{"formula": "Mg4Al3GaS10", "sg": "Cm, #8", "xc": "HSE06+D3(BJ)", "remark": "doubtful: it includes the strain energy of another functional's geometry", "energy of mixing from Mg2Ga2S5 and Mg2Al2S5 in the P-3m1 structure [meV/atom]": 0.064}